When the (010) BaThO₃ surface (Pnma) is calculated with DFT-r2SCAN, the surface energy is 0.99 J m⁻².

When the (101̄) GaAl₃S₆ surface (Pc) is calculated with DFT-r2SCAN, the surface energy is 0.58 J m⁻².

When the (103) Tc₄GeSi surface (P4/mmm) is calculated with DFT-PBEsol, the surface energy is 2.21 J m⁻².

When the (011̄5) Na₃AlF₆ surface (R3) is calculated with DFT-r2SCAN, the surface energy is 0.62 J m⁻².

When the (011) surface of SiTeS (I212121) is calculated with r²SCAN+rVV10, the surface energy is 0.58 J m⁻².

We ran DFT-PBEsol on the (210) surface of Ba4CdSb3O12 (Im-3m) and found that its surface energy is 0.81 J m⁻².

When the (130) Si₅As₂ surface (Cmcm) is calculated with DFT-r2SCAN, the surface energy is 0.99 J m⁻².

We ran DFT-PBEsol on the (110) LiZnGe surface (F4̄3m) (remark: perhaps lowered by a distortion) and found that its surface energy is 0.50 J m⁻².

We ran DFT-r2SCAN on the (101̄2) KBaAu₄ surface (P6/mmm) and found that its surface energy is 0.46 J m⁻².

We ran DFT-r2SCAN on the (001) Ni₂Cu₃Be₄Ga surface (P4/mmm) (no spin) and found that its surface energy is 1.30 J m⁻².

When the (120) surface of TiPdPb (P-4) is calculated with DFT-r2SCAN (remark: may be polar), the surface energy is 1.37 J m⁻².

We ran DFT-r2SCAN on the (010) surface of MgSnN2 (Pna21) and found that its surface energy is 1.77 J m⁻².

When the (112) surface of MnFeNi2B4 (Imm2) is calculated with DFT-r2SCAN, the surface energy is 1.96 J m⁻².

When the (112̄0) YBiZrO₅ surface (R3m) is calculated with r²SCAN+rVV10, the surface energy is 0.79 J m⁻².

When the (112̄0) SnGeSeS surface (R3m) is calculated with r²SCAN+rVV10, the surface energy is 0.47 J m⁻².

We ran DFT-r2SCAN on the (10-11) surface of D019 Co3Pt (P63/mmc) and found that its surface energy is 2.36 J m⁻².

When the (112̄3) hR24-WB₃ surface is calculated with DFT-r2SCAN, the surface energy is 3.02 J m⁻².

When the (111) Mg₆Ga₂N surface (P4/mmm) is calculated with DFT-r2SCAN, the surface energy is 0.89 J m⁻².

When the (101̄2) MoRuP₂ surface (P6₃/mmc) is calculated with DFT-r2SCAN, the surface energy is 1.66 J m⁻².

When the (010) SbSe₂ surface (C2/m) is calculated with r²SCAN+rVV10, the surface energy is 0.35 J m⁻².

We ran r²SCAN+rVV10 on the (011) surface of Cs4Te3S3 (P1) and found that its surface energy is 0.26 J m⁻².

When the (110) B₂AsP surface (I4̄2d) is calculated with DFT-r2SCAN, the surface energy is 1.83 J m⁻².

We ran DFT-r2SCAN on the (010) surface of Sc3ZrN4 (Cmmm) and found that its surface energy is 1.47 J m⁻².

When the (014) WMoTe₂S₂ surface (Pmn2₁) is calculated with r²SCAN+rVV10, the surface energy is 0.55 J m⁻².

We ran DFT-r2SCAN on the (110) surface of Tl2SnI6 (Fm-3m) (remark: perhaps lowered by a distortion) and found that its surface energy is 0.03 J m⁻².

When the (100) GeSiC₂ surface (P4̄m2) is calculated with r²SCAN+rVV10, the surface energy is 3.20 J m⁻².

When the (21-30) surface of Ba3O (P63/mcm) is calculated with r²SCAN+rVV10 (remark: perhaps lowered by a distortion), the surface energy is 0.31 J m⁻².

We ran DFT-r2SCAN on the (100) HfZrAl₅Si surface (Pmma) and found that its surface energy is 1.55 J m⁻².

We ran r²SCAN+U on the (321) ErZr₃Ru₄ surface (Im3̄m) and found that its surface energy is 2.35 J m⁻².

We ran DFT-r2SCAN on the (010) ZrO surface (C2/m) and found that its surface energy is 1.32 J m⁻².

When the (131) ScWB₄ surface (Cmmm) is calculated with DFT-r2SCAN, the surface energy is 2.43 J m⁻².

We ran DFT-r2SCAN on the (213) NaMg₄V₃O₁₂ surface (I4̄2d) and found that its surface energy is 1.20 J m⁻².